| crystal | case | theory | remark | result |
|---|---|---|---|---|
| the reaction Mo(CH3C(CH2)(CH3)N)((CH3)3CN)* → Mo((CH3)3CN)* + CH3C(CH2)(CH3)N* on Mo(111) | - | harmonic transition-state theory on r2SCAN+rVV10//rev-vdW-DF2 | the same calculation in rev-vdW-DF2 missed its lab check on barriers | log₁₀ of the forward rate constant kf (s⁻¹) at 200 °C -0.2; log₁₀ of the forward rate constant kf (s⁻¹) at 300 °C 2.1; log₁₀ of the forward rate constant kf (s⁻¹) at 400 °C 3.7; base-10 logarithm of the per-site reverse rate constant in s⁻¹ at 300 °C and unit coverages 6.7 |
| W monovacancy in a-Ni55W45 | site-averaged | r²SCAN | not checked against measurements; a learned potential made the glass; only 1 site gave a value; sites were chosen for an easy hop of the host's atom | vacancy hopping barrier through exchange with a neighbouring W atom 0.96 eV |
| Cl interstitial in an amorphous HfO2 stack sandwiched between TiN(001) electrodes, with 5.2 more O atoms per nm² | separation of 2.3 Å from the electrode's top atomic plane facing interface 1, areal concentration 8.6×10¹³ cm⁻² | PBEsol | one site in one model; the defect moves or rebonds away from this site; includes a wider rearrangement of the stack; only its sign was checked against measurements | electron barrier shift (positive for an increase in effective work function) -0.16 eV |
| stack of orthorhombic HfO2(100) on amorphous Al2O3 | interface (2) | HISS | one small model of the interface; the same calculation in HSE06 missed its lab check | valence band offset (VBM of orthorhombic HfO2 less that of amorphous Al2O3) -0.49 eV; conduction band offset (CBM of amorphous Al2O3 less that of orthorhombic HfO2) 0.09 eV |